Simulation summary

We ran r²SCAN+rVV10 on perovskite SrTiO3 with 4 Sr replaced by Ca in a supercell of 8 formula units (single SQS, (001) film under 0% biaxial strain, space group Pm, pseudocubic axes a ≤ b) (remark: not checked against measurements; the perovskite cell's tilts and polarity may come from its cation order; for one orientation of the dopants) and found that its average M–X–M angle between connected octahedra is 161.3 °.